Computed values

According to rev-vdW-DF2, the thallium strontium oxide Tl2SrO2 (space group R-3m, No. 166) has a net magnetization of 0.00 Bohr magnetons per atom.

According to DFT (r2SCAN), zirconium tungstate (ZrW2O8) (space group P213, No. 198) has a net magnetization of 0.00 Bohr magnetons per atom.

At the DFT (r2SCAN) level, Zn2(NH2)F3 (space group P21/m, No. 11) shows a net magnetization of 0.00 Bohr magnetons per atom.

According to optB86b-vdW, LiIrSn2 (space group Fm-3m) has a net magnetization of 0.00 Bohr magnetons per atom.

At the r2SCAN+U level, the strontium tantalum molybdenum oxide Sr2TaMoO6 (space group I4/m, No. 87) shows a net magnetization of 0.00 Bohr magnetons per atom.

According to DFT (r2SCAN), the niobium molybdenum nitride Nb3MoN6 (space group Pmc21, No. 26) has a net magnetization of 0.00 Bohr magnetons per atom.

At the HSE06+D3 level, Cs4Li3MgSbTe3 (space group C2/m, No. 12) shows a net magnetization of 0.00 Bohr magnetons per atom.

According to r2SCAN+rVV10, CsSeS (space group P-1, No. 2) has a net magnetization of 0.00 Bohr magnetons per atom.

According to DFT (r2SCAN), pentacopper silicide (Cu5Si) (space group P21, No. 4) has a net magnetization of 0.00 Bohr magnetons per atom.

According to DFT (r2SCAN), CoPdPt2 intermetallic (space group R-3m, No. 166) has a net magnetization of 0.76 Bohr magnetons per atom.

According to DFT (r2SCAN), the lanthanum yttrium mercury nitride La4Y26HgN30 (space group P4/mmm, No. 123) has a net magnetization of 0.00 Bohr magnetons per atom.

According to r2SCAN+rVV10, Ba2ScRuAsO3 (space group P4/nmm, No. 129) has a net magnetization of 0.00 Bohr magnetons per atom.

According to r2SCAN+rVV10, copper(I) dicyanamide (CuC2N3) (space group Cmcm, No. 63) has a net magnetization of 0.00 Bohr magnetons per atom.

At the DFT (r2SCAN) level, NaTi4Ta5C8Sb2 (space group R-3m, No. 166) shows a net magnetization of 0.00 Bohr magnetons per atom.

At the optB86b-vdW level, PbBi2O4 (space group P1) shows a net magnetization of 0.00 Bohr magnetons per atom.

According to DFT (r2SCAN), KNaSrTaO4F (space group P21/c, No. 14) has a net magnetization of 0.00 Bohr magnetons per atom.

According to DFT (r2SCAN), the barium silver scandium selenide BaAgScSe3 (space group Cmcm, No. 63) has a net magnetization of 0.00 Bohr magnetons per atom.

According to DFT (r2SCAN), DyMo6Se8 (space group R-3) (remark: 4f moments left out) has a net magnetization of 0.00 Bohr magnetons per atom.

At the DFT (r2SCAN) level, the rubidium tungsten oxide RbW2O6 (space group Fd-3m, No. 227) shows a net magnetization of 0.11 Bohr magnetons per atom.

At the r2SCANh level, the lanthanum zinc oxide La6Zn4O13 (space group Cm, No. 8) shows a net magnetization of 0.00 Bohr magnetons per atom.

According to DFT (r2SCAN), the magnesium phosphide MgP2 (space group Pna21, No. 33) has a net magnetization of 0.00 Bohr magnetons per atom.

At the DFT (r2SCAN) level, the titanium gold carbide Ti3Au3C2 (space group R-3m, No. 166) shows a net magnetization of 0.00 Bohr magnetons per atom.

According to HSE06+D3, SrLaPTe (space group Pmmn) has a net magnetization of 0.00 Bohr magnetons per atom.

At the r2SCAN+D4 level, SbSiTe3 (space group R-3, No. 148) shows a net magnetization of 0.00 Bohr magnetons per atom.

At the DFT (r2SCAN) level, KLaO2 (space group P63/mmc) shows a net magnetization of 0.00 Bohr magnetons per atom.

According to HSE06+D3, the copper magnesium aluminum telluride CuMg2AlTe4 (space group I-4, No. 82) has a net magnetization of 0.00 Bohr magnetons per atom.

At the DFT (r2SCAN) level, the aluminum rhodium oxide AlRhO3 (space group R-3, No. 148) shows a net magnetization of 0.00 Bohr magnetons per atom.

According to DFT (r2SCAN), Si39C41 (space group P-4, No. 81) has a net magnetization of 0.00 Bohr magnetons per atom.

According to BEEF-vdW, the scandium nickel germanide Sc2NiGe6 (space group C2/m, No. 12) has a net magnetization of 0.00 Bohr magnetons per atom.

According to r2SCAN+rVV10, the aluminum niobium molybdenum oxide AlNbMoO6 (space group Cmmm, No. 65) has a net magnetization of 0.00 Bohr magnetons per atom.

At the r2SCAN+rVV10 level, K2(NO2)Br (space group Pbca, No. 61) shows a net magnetization of 0.00 Bohr magnetons per atom.

At the r2SCANh level, the calcium iridium phosphide CaIr2P2 (space group P3221, No. 154) shows a net magnetization of 0.00 Bohr magnetons per atom.